Simulation summary

We ran DFT-r2SCAN on CaCO3 in P-1 and found that its C–O nearest-neighbor distance is 1.28 Å and its Ca–O nearest-neighbor distance is 2.34 Å.